Simulation summary

Formula & Space group & Case & Theory & Theoretical band gap [eV] \\
\hline
titanium phosphide (TiP4) & C2/m & - & r2SCAN meta-GGA & 0.00 \\
calcium zinc oxide (CaZn5O6) & P31m & - & DD-RSH-CAM & 4.50 \\
barium cadmium titanium selenide (BaCdTiSe4) & P4/nbm & - & HSE06 hybrid DFT & 2.56 \\
GaAl2P2Sb & I-4m2 & at 2 GPa & TASK & 1.71 \\